First-principles data

the gas-phase reaction e + PdBr2 → PdBr + Br⁺ + 2e was studied in CCSD(T)//ωB97X-D3(BJ) (remark: not checked against measurements), where its thermochemical threshold at 0 K equals 13.59 eV. Within ωB97M-V/SMD//B3LYP-D4, the Zr(OH)3-NHZr(OH)3 + H2O reaction (aq, Zr–N cleavage, cluster model of oxidized Zr nitride surface) (3 further explicit waters, in pure water, hydrolysis) (remark: this method missed its lab check; includes the metal's uptake of water; the metal may hold too few waters; forms with a further bridge, which can be much lower, were left out) is found to have an electronic energy of the reactant complex relative to the isolated reactants of -196.9 kJ/mol and an electronic energy of the product complex relative to the isolated reactants of -235.7 kJ/mol. A Cl atom (bonded to 3 Ta of the surface; Cl-surface Ta 2.52 to 2.72 Å) of reacted AlCl3 (split into Al (on Ta) and 3 × Cl (on Ta)) on bare Ta(110) (coverage 0.81 per nm²) was studied in RPBE ΔSCF on r2SCAN+rVV10 geometries (remark: its lab check passed, but had no case like this; other products may be lower), where its Cl 2p3/2 core-electron binding energy (CEBE) from EF on a scale anchored to one measured line equals 199.91 eV. Within ωB97X-D3(BJ), gaseous GaH2Cl (name: chlorodihydridogallium) is found to have a mode 1 harmonic frequency (6 modes sorted low to high) of 426 cm-1, a mode 2 harmonic frequency (6 modes sorted low to high) of 508 cm-1, a mode 3 harmonic frequency (6 modes sorted low to high) of 629 cm-1, a mode 4 harmonic frequency (6 modes sorted low to high) of 750 cm-1, a mode 5 harmonic frequency (6 modes sorted low to high) of 2058 cm-1 and a mode 6 harmonic frequency (6 modes sorted low to high) of 2059 cm-1. A pair made of Li replacing Zn and F replacing O in monoclinic IGZO in P2/m (with its cations ordered, in its lowest form at each charge) was studied in HSEsol (remark: the supercell may bias an open shell's anisotropy; not checked against measurements), where its lowest principal value of the elastic dipole tensor for q = +2, EF = E_VBM (positive = expansive) equals 1.3 eV, its second-largest principal value of the elastic dipole tensor Pij at q = +2 with the Fermi level at the valence band edge (positive sign for expansion) equals 5.2 eV and its maximum principal elastic dipole, charge +2, EF − E_VBM = 0 (positive for expansion) equals 10.4 eV. Within r²SCAN, B-vacancy-assisted migration of B-site Si in c-boron nitride (path: the lowest for long-range travel, charge -2) (remark: not checked against measurements) is found to have a lowest principal value of the elastic dipole difference, saddle point minus orientation-averaged ground state (positive = expansive) of -4.5 eV, a ΔP2 (ΔP1 ≤ ΔP2 ≤ ΔP3), principal values of the saddle-point elastic dipole minus the orientation-averaged ground-state dipole, positive = expansive of -3.3 eV and a max. principal value of the migration dipole tensor, transition state minus orientational average of the ground state (> 0 for expansion) of 14.4 eV. Within transition-state theory on r2SCAN+rVV10, the reaction Si-N + HF → Si-F + H-N of one molecule with one Si-N bond in amorphous SiOCN with 11% H (modelled as Si40O40N18C10H14) (at one 1.73 Å bond picked for a low transition state, with the attacked Si bonded to 3 O and 1 N, and the leaving N to 1 H and 2 Si at angles of 116° and 116° to the bond) (remark: not checked against measurements; the glass is a bond-switching model; the highest of 2 saddles; no tunnelling or back reaction) is found to have a log10 prefactor (s⁻¹, incl. ZPE term, 900 °C) of 12.5. the aqueous reaction H2O2 + GeH(OH)2(GeH3) → H2O + Ge(OH)3(GeH3) (undissociated molecules at 1 mol/L in pure water, no explicit solvent) was studied in r2SCAN-D4/SMD//B3LYP-D4 (remark: checked against only a few measurements), where its ΔG at 25 °C equals -382.3 kJ/mol.